| Compound | Space group | System | Theory | Remark | Result |
|---|---|---|---|---|---|
| α-quartz SiO2 | P3221 | As on Si's site next to B on Si's site, charge 0, C1 symmetry, local vibrational mode: the 2nd highest of 3, in a phonon gap | r2SCAN | its lab check passed, but had no case like this; the structure may be metastable in r2SCAN | harmonic frequency 942 1/cm; harmonic vibrational frequency with the defect's ¹¹B replaced by ¹⁰B 946 1/cm; harmonic frequency ω with an O atom 1.73 Å away from the defect's B labeled as ¹⁸O instead of ¹⁶O 907 1/cm |
| H-saturated Si(100)-2×1 (two H per dimer, one on each Si) | - | band of the wag of CH2 bonded to C and Si (mixed with the rock of CH3 bonded to C; one mode per cell) at the reacting site after the step Si-H* + Si(nPr)(OMe)3 → Si-Si(nPr)(OMe)2* + MeOH, cell covering 1.2 square nanometres | rev-vdW-DF2 | the product may have lower forms | harmonic vibrational frequency 1176 1/cm |